Computed values

## monoclinic Mg4SnZnO6 (space group #10)
PBEsol+D3(BJ) results
electron effective mass: 0.55 m₀

## monoclinic MgCdZnO3 (space group #8)
DFT-PBE results
mh* (harmonic average over directions): 0.562 m₀